Computed values

Compound & Space group & Case & Functional & Fractional four-phonon contribution to the inverse lifetime of heat-carrying phonons at 300 K from Boltzmann transport theory at the r2SCAN level [%] & Phonon mean free path at 50% cumulative lattice thermal conductivity at 300 K (BTE, r2SCAN) [nm] & Relative increase in r²SCAN κ$_{lat}$ at T = 300 K on removing phonon-isotope scattering [%] \\
\hline
SnRu$_{4}$TaYGe & P4/mmm & temperature: 300 & DFT-r2SCAN & 7.6 & 21.2 & 12.5 \\